the isolated neutral Cl–Zr diatomic system (head-on impact, CM-frame energies, lowest electronic state obtained) was studied in scalar-relativistic PBE0 (remark: not checked against measurements), where its minimum internuclear distance at a collision energy of 1 eV equals 1.724 angstrom, its minimum internuclear distance at a collision energy of 3 eV equals 1.665 angstrom, its minimum internuclear distance at a collision energy of 10 eV equals 1.527 angstrom, its minimum internuclear distance at a collision energy of 30 eV equals 1.323 angstrom, its minimum internuclear distance at a collision energy of 100 eV equals 1.046 angstrom and its minimum internuclear distance at a collision energy of 300 eV equals 0.794 angstrom.

an isolated pair of neutral Ar and Sc atoms (lowest electronic state found, head-on collision, by centre-of-mass energy) was studied in scalar-relativistic ωB97M-V (remark: not checked against measurements), where its minimum internuclear distance at a collision energy of 1000 eV equals 0.4713 angstrom and its minimum internuclear distance at a collision energy of 3000 eV equals 0.3069 angstrom.

the isolated neutral H–Co diatomic system (head-on impact, CM-frame energies, lowest electronic state obtained) was studied in scalar-relativistic CCSD(T) (remark: not checked against measurements), where its minimum internuclear distance at a collision energy of 3000 eV equals 0.0766 angstrom.

Within scalar-relativistic Hartree-Fock, the isolated neutral Ca–As diatomic system (head-on impact, CM-frame energies, lowest electronic state obtained) (remark: not checked against measurements) is found to have a minimum internuclear distance at a collision energy of 1000 eV of 0.531 angstrom and a minimum internuclear distance at a collision energy of 3000 eV of 0.3625 angstrom.

Within scalar-relativistic r2SCAN, the isolated neutral Y–Tc diatomic system (head-on impact, CM-frame energies, lowest electronic state obtained) (remark: not checked against measurements) is found to have a minimum internuclear distance at a collision energy of 1000 eV of 0.661 angstrom and a minimum internuclear distance at a collision energy of 3000 eV of 0.4701 angstrom.

an isolated pair of neutral Be and N atoms (lowest electronic state found, head-on collision, by centre-of-mass energy) was studied in scalar-relativistic r2SCAN (remark: not checked against measurements), where its minimum internuclear distance at a collision energy of 1000 eV equals 0.170 angstrom and its minimum internuclear distance at a collision energy of 3000 eV equals 0.0836 angstrom.

Within scalar-relativistic CCSD(T), the isolated neutral B–Hf diatomic system (head-on impact, CM-frame energies, lowest electronic state obtained) (remark: not checked against measurements) is found to have a minimum internuclear distance at a collision energy of 1000 eV of 0.4118 angstrom and a minimum internuclear distance at a collision energy of 3000 eV of 0.2683 angstrom.

the isolated neutral Sb–Re diatomic system (head-on impact, CM-frame energies, lowest electronic state obtained) was studied in scalar-relativistic LDA (remark: not checked against measurements), where its minimum internuclear distance at a collision energy of 300 eV equals 0.994 angstrom, its minimum internuclear distance at a collision energy of 1000 eV equals 0.746 angstrom and its minimum internuclear distance at a collision energy of 3000 eV equals 0.551 angstrom.

Within scalar-relativistic PBE0, the isolated neutral Sb–La diatomic system (head-on impact, CM-frame energies, lowest electronic state obtained) (remark: not checked against measurements) is found to have a minimum internuclear distance at a collision energy of 1000 eV of 0.743 angstrom and a minimum internuclear distance at a collision energy of 3000 eV of 0.535 angstrom.

the isolated neutral Co–Rh diatomic system (head-on impact, CM-frame energies, lowest electronic state obtained) was studied in scalar-relativistic r2SCAN (remark: not checked against measurements), where its minimum internuclear distance at a collision energy of 1000 eV equals 0.603 angstrom and its minimum internuclear distance at a collision energy of 3000 eV equals 0.428 angstrom.

the isolated neutral Mn–Pd diatomic system (head-on impact, CM-frame energies, lowest electronic state obtained) was studied in scalar-relativistic Hartree-Fock (remark: not checked against measurements), where its minimum internuclear distance at a collision energy of 3 eV equals 1.849 angstrom, its minimum internuclear distance at a collision energy of 10 eV equals 1.605 angstrom, its minimum internuclear distance at a collision energy of 30 eV equals 1.342 angstrom, its minimum internuclear distance at a collision energy of 100 eV equals 1.044 angstrom, its minimum internuclear distance at a collision energy of 300 eV equals 0.813 angstrom and its minimum internuclear distance at a collision energy of 1000 eV equals 0.603 angstrom.

an isolated pair of neutral Nb and Ag atoms (lowest electronic state found, head-on collision, by centre-of-mass energy) was studied in scalar-relativistic ωB97M-V (remark: not checked against measurements), where its minimum internuclear distance at a collision energy of 1 eV equals 2.065 angstrom, its minimum internuclear distance at a collision energy of 3 eV equals 1.924 angstrom, its minimum internuclear distance at a collision energy of 10 eV equals 1.686 angstrom, its minimum internuclear distance at a collision energy of 30 eV equals 1.433 angstrom, its minimum internuclear distance at a collision energy of 100 eV equals 1.155 angstrom and its minimum internuclear distance at a collision energy of 300 eV equals 0.920 angstrom.

Within scalar-relativistic MP2, the isolated neutral Se–Sb diatomic system (head-on impact, CM-frame energies, lowest electronic state obtained) (remark: not checked against measurements) is found to have a minimum internuclear distance at a collision energy of 1 eV of 1.873 angstrom, a minimum internuclear distance at a collision energy of 3 eV of 1.806 angstrom, a minimum internuclear distance at a collision energy of 10 eV of 1.652 angstrom, a minimum internuclear distance at a collision energy of 30 eV of 1.440 angstrom, a minimum internuclear distance at a collision energy of 100 eV of 1.158 angstrom and a minimum internuclear distance at a collision energy of 300 eV of 0.913 angstrom.

Within scalar-relativistic r2SCAN, an isolated pair of neutral Kr and Os atoms (lowest electronic state found, head-on collision, by centre-of-mass energy) (remark: not checked against measurements) is found to have a minimum internuclear distance at a collision energy of 300 eV of 0.938 angstrom, a minimum internuclear distance at a collision energy of 1000 eV of 0.692 angstrom and a minimum internuclear distance at a collision energy of 3000 eV of 0.510 angstrom.

Within scalar-relativistic r2SCAN, the isolated neutral F–Nb diatomic system (head-on impact, CM-frame energies, lowest electronic state obtained) (remark: not checked against measurements) is found to have a minimum internuclear distance at a collision energy of 1 eV of 1.393 angstrom, a minimum internuclear distance at a collision energy of 3 eV of 1.348 angstrom, a minimum internuclear distance at a collision energy of 10 eV of 1.239 angstrom, a minimum internuclear distance at a collision energy of 30 eV of 1.074 angstrom, a minimum internuclear distance at a collision energy of 100 eV of 0.853 angstrom and a minimum internuclear distance at a collision energy of 300 eV of 0.659 angstrom.

Within scalar-relativistic ωB97M-V, the isolated neutral P–As diatomic system (head-on impact, CM-frame energies, lowest electronic state obtained) (remark: not checked against measurements) is found to have a minimum internuclear distance at a collision energy of 1 eV of 1.569 angstrom, a minimum internuclear distance at a collision energy of 3 eV of 1.520 angstrom, a minimum internuclear distance at a collision energy of 10 eV of 1.402 angstrom, a minimum internuclear distance at a collision energy of 30 eV of 1.219 angstrom, a minimum internuclear distance at a collision energy of 100 eV of 0.949 angstrom and a minimum internuclear distance at a collision energy of 300 eV of 0.712 angstrom.

Within scalar-relativistic CCSD(T), the isolated neutral Li–Zn diatomic system (head-on impact, CM-frame energies, lowest electronic state obtained) (remark: not checked against measurements) is found to have a minimum internuclear distance at a collision energy of 1 eV of 1.961 angstrom, a minimum internuclear distance at a collision energy of 3 eV of 1.599 angstrom, a minimum internuclear distance at a collision energy of 10 eV of 1.192 angstrom, a minimum internuclear distance at a collision energy of 30 eV of 0.890 angstrom, a minimum internuclear distance at a collision energy of 100 eV of 0.637 angstrom and a minimum internuclear distance at a collision energy of 300 eV of 0.4327 angstrom.

the isolated neutral Ni–Lu diatomic system (head-on impact, CM-frame energies, lowest electronic state obtained) was studied in scalar-relativistic r2SCAN (remark: not checked against measurements), where its minimum internuclear distance at a collision energy of 1 eV equals 1.651 angstrom, its minimum internuclear distance at a collision energy of 3 eV equals 1.582 angstrom, its minimum internuclear distance at a collision energy of 10 eV equals 1.444 angstrom, its minimum internuclear distance at a collision energy of 30 eV equals 1.268 angstrom, its minimum internuclear distance at a collision energy of 100 eV equals 1.045 angstrom and its minimum internuclear distance at a collision energy of 300 eV equals 0.841 angstrom.

Within scalar-relativistic PBE0, the isolated neutral Br–Sb diatomic system (head-on impact, CM-frame energies, lowest electronic state obtained) (remark: not checked against measurements) is found to have a minimum internuclear distance at a collision energy of 1000 eV of 0.677 angstrom and a minimum internuclear distance at a collision energy of 3000 eV of 0.4762 angstrom.

Within scalar-relativistic Hartree-Fock, the isolated neutral S–Ir diatomic system (head-on impact, CM-frame energies, lowest electronic state obtained) (remark: not checked against measurements) is found to have a minimum internuclear distance at a collision energy of 300 eV of 0.827 angstrom, a minimum internuclear distance at a collision energy of 1000 eV of 0.590 angstrom and a minimum internuclear distance at a collision energy of 3000 eV of 0.4161 angstrom.

the isolated neutral Pd–Ba diatomic system (head-on impact, CM-frame energies, lowest electronic state obtained) was studied in scalar-relativistic PBE0 (remark: not checked against measurements), where its minimum internuclear distance at a collision energy of 1000 eV equals 0.724 angstrom and its minimum internuclear distance at a collision energy of 3000 eV equals 0.524 angstrom.

an isolated pair of neutral Si and Sb atoms (lowest electronic state found, head-on collision, by centre-of-mass energy) was studied in scalar-relativistic ωB97M-V (remark: not checked against measurements), where its minimum internuclear distance at a collision energy of 1 eV equals 1.815 angstrom, its minimum internuclear distance at a collision energy of 3 eV equals 1.733 angstrom, its minimum internuclear distance at a collision energy of 10 eV equals 1.566 angstrom, its minimum internuclear distance at a collision energy of 30 eV equals 1.333 angstrom, its minimum internuclear distance at a collision energy of 100 eV equals 1.036 angstrom and its minimum internuclear distance at a collision energy of 300 eV equals 0.796 angstrom.

Within scalar-relativistic PBE0, an isolated pair of neutral Ca and Tc atoms (lowest electronic state found, head-on collision, by centre-of-mass energy) (remark: not checked against measurements) is found to have a minimum internuclear distance at a collision energy of 1 eV of 1.852 angstrom, a minimum internuclear distance at a collision energy of 3 eV of 1.705 angstrom, a minimum internuclear distance at a collision energy of 10 eV of 1.498 angstrom, a minimum internuclear distance at a collision energy of 30 eV of 1.286 angstrom, a minimum internuclear distance at a collision energy of 100 eV of 1.026 angstrom and a minimum internuclear distance at a collision energy of 300 eV of 0.804 angstrom.

Within scalar-relativistic Hartree-Fock, the isolated neutral V–Os diatomic system (head-on impact, CM-frame energies, lowest electronic state obtained) (remark: not checked against measurements; lacks spin-orbit coupling, which matters here) is found to have a minimum internuclear distance at a collision energy of 10 eV of 1.543 angstrom, a minimum internuclear distance at a collision energy of 30 eV of 1.298 angstrom and a minimum internuclear distance at a collision energy of 100 eV of 1.056 angstrom.